First-principles data

PBE0-D3(BJ) gives the gas-phase reaction Te(NEtMe)2 + H2O → Te(NEtMe)(OH) + HNEtMe (remark: not checked against measurements) a reaction enthalpy ΔHr at T = 298 K of 6.1 kJ mol⁻¹ and an entropy of reaction at 298 K and 1 bar of 41 J/(mol K).

r2SCAN with HSE06 band edges gives a Be_Zr center in t-ZrO2 (under the most favourable growth conditions for the dopant, Δμ_Be = -4.85 eV and Δμ_Zr = -8.96 eV relative to the elemental phases) (remark: not checked against measurements) an E_form at the VBM (q = +4) of -1.42 eV, an E_form at the VBM (q = +3) of -0.39 eV, an E_form at the VBM (q = +1) of 3.09 eV, an E_form at the VBM (q = 0) of 4.40 eV, an E_form at the VBM (q = -1) of 6.51 eV and an E_form at the VBM (q = -2) of 7.46 eV.

HISS gives a Cr_Si center in alpha-quartz SiO2 (P3_221) (spin state with total moment 1 μB for defect charge +1 and 2 μB for defect charge 0) (remark: such values missed their lab check) a luminescence band width at 0 K for capture of an electron by the defect with charge +1 of 0.73 eV.

harmonic transition-state theory on optB88-vdW//rev-vdW-DF2 gives the reaction Rh(C2H4)2(Cp)* → Rh(C2H4)(Cp)* + C2H4* on Rh(111) precovered with 1.9 (Cp) per nm² (1.57 nm² cell) (remark: the same calculation in rev-vdW-DF2 missed its lab check on clean surfaces' barriers; only an estimate, as no saddle converged; may be too fast, as any rise to the separated fragments isn't counted) a log10(kf/s⁻¹) at 200 °C of 4.5, a log10(kf/s⁻¹) at 300 °C of 6.4 and a log10(kf/s⁻¹) at 400 °C of 7.7.

r2SCAN+rVV10 gives polar orthorhombic (Pca21) HfO2 (pinned to the (101) surface mesh of the polar phase at -3% biaxial strain, own lowest-energy film orientation) an average Bader charge per Hf atom of 2.72 e and an average Bader charge per O atom of -1.36 e.

r2SCAN-D4//PBE0-D3(BJ) gives the gas-phase reaction In(allyl) → In + allyl (remark: not checked against measurements; spin-orbit coupling is treated only roughly) a bond strength as the dissociation enthalpy at T = 298 K of 175.0 kJ mol⁻¹.

CCSD(T)//ωB97X-D3(BJ) predicts that gaseous TaO2H (name: hydridodioxotantalum) (remark: not checked against measurements) has a vertical IE of 10.69 eV, an adiabatic ionization energy (AIE) including structural rearrangement of the cation of 7.99 eV, a vertical electron affinity (VEA) of 2.06 eV, an EA (adiabatic) of 2.21 eV and a vertical detachment energy (VDE) of the anion of 2.36 eV.

r2SCAN-D4//ωB97X-D3(BJ) predicts that gaseous In(NMe3)⁻ (triplet, anion of: (trimethylamine)indium) (remark: the singlet is spin-contaminated, so the true gap is probably about twice this; more diffuse functions might bind the anion more; the ion is at best metastable) has a ΔE_elec(singlet − triplet) of 0.10 eV.

rev-vdW-DF2 gives dissociation of adsorbed Mo(CH2CHCCH2) into Mo* and CH2CHCCH2* on Mo(110) (remark: this method missed its lab check; a bond is so stretched that an adsorbate may be little more than its pieces) an activation energy from the adsorbed reactant of 0.26 eV.

DFT-HSE06 predicts that amorphous indium zinc oxide (2:1 In:Zn) with one O replaced by N (at the position of a host O atom formerly bound to In (2.04 Å), In (2.05 Å) and In (2.11 Å)) (remark: a learned potential made the glass; not checked against measurements, and a related check on crystals missed; a single hole may be bound too weakly; one site in one model; includes a lasting rearrangement of the glass) has an effective Hubbard correlation energy U of the defect of 0.21 eV.

r2SCAN+rVV10 predicts that adsorbed CH3CO2H on the bare (111) facet of Cu2O (0.81 intact molecules per nm²) has a shortest interfacial O-Cu bond, adsorbate O to substrate Cu of 1.85 angstrom, a shortest hydrogen bond (O-H···O), adsorbate H to acceptor of 1.44 angstrom, a largest change in O–H bond distance upon adsorption of 0.087 angstrom, a largest change in C–O bond distance upon adsorption of -0.065 angstrom and a largest change in carbon-carbon bond length on adsorption of -0.004 angstrom.

r2SCAN-D4//ωB97X-D3(BJ) predicts that I atom loss from gaseous IrI(CO)2 to form Ir(CO)2 (remark: not checked against measurements; includes a large, rough spin-orbit shift) has a BDE(0 K) of 3.04 eV.

PBEsol + Boltzmann transport with electron-phonon scattering gives SrCu2Ga (R-3m) (remark: the same calculation in r2SCAN missed its lab check) a ρa(295 K), phonon-limited of 9.60 μΩ cm, an electrical resistivity due to phonon scattering at 295 K, current along c of 63.7 μΩ cm, a resistivity due to phonon scattering at T = 295 K (1/σ_avg, with σ averaged over directions) of 13.4 μΩ cm and an electron mean free path λ at 295 K, from the ρλ product and the phonon-limited resistivity of 8.09 nm.

LAK on r2SCAN geometries predicts that an O atom (neighbours Ga at 1.83 Å (which has 4 O), Ga at 1.84 Å (3 O), Zn at 1.96 Å (4 O); 2.39 Å from the defect) at an O vacancy (charge +1; the missing O was bonded to 2 In and 1 Ga; nearest metals Ga at 1.6 Å, In at 2.5 Å, In at 2.6 Å, Zn at 2.9 Å and Ga at 2.9 Å) in amorphous In-Ga-Zn-O (In:Ga:Zn = 2:3:1) (remark: a learned potential made the glass; this form is never the stable one in HSE06) has a Ns↑ − Ns↓ in the atom's PAW sphere of 0.010 electrons and an α minus β p-electron population in the atom's PAW sphere of 0.047 electrons.

transition-state theory on CCSD(T)//PBE0-D3(BJ) predicts that the gas-phase reaction La(OiPr)3 + NH3 → La(NH2)(OiPr)2 + iPrOH (remark: not checked against measurements; the saddle lies below the separated products; the reactants first form a complex; the barrier from the reactants' complex may be much higher) has a log10 of the rate per molecule in s⁻¹ at a co-reactant partial pressure of 100 Pa and 200 °C of -0.9, a log10 of the rate per molecule in s⁻¹ at a co-reactant partial pressure of 100 Pa and 300 °C of 0.9 and a log10 of the rate per molecule in s⁻¹ at a co-reactant partial pressure of 100 Pa and 400 °C of 2.2.

DD-PBE0 gives O interstitial in amorphous In-Ga-Zn-O (In:Ga:Zn = 1:1:2) (at a site where it rests at charge 0 as a peroxide ion, with O bonded to Ga at 1.90 Å, In at 2.47 Å, and O bonded to Ga at 1.89 Å, Zn at 2.03 Å) (remark: a learned potential made the glass; not checked against measurements, and a related check on crystals missed; one site in one model; includes a lasting rearrangement of the glass) a transition level (0/-2) below Ec of 1.21 eV and a transition level (0/-2) above Ev of 2.34 eV.